(0001)-oriented BiSbSe2Te surface (R3m) by r2SCAN+rVV10 => surface energy 0.18 J/m2
(101)-oriented Fe3Si surface (I-42m) by r2SCAN meta-GGA => surface energy 2.11 J/m2